Simulation summary

Formula  Space group  Theory  Result
BBiPd3  Pm-3m  r²SCAN  unscreened plasma energy of free electrons 5.04 eV; lowest plasmon 13.80 eV; sunlight absorbed by an opaque piece 45 %; daylight through a 10 nm film 18 %; mean interband ε2 from 800 to 2500 nm 22
AuCo2Zr5  I4/mcm  r²SCAN  states at the Fermi level 0.68 per eV per atom
Ga2RhY2  C2/m  r²SCAN  interband ε2 (3 eV) 8.9; interband ε2 (5 eV) 7.4
BiPt2Sc2  P4/mbm  r²SCAN  interband ε2 (3 eV) 14; interband ε2 (5 eV) 10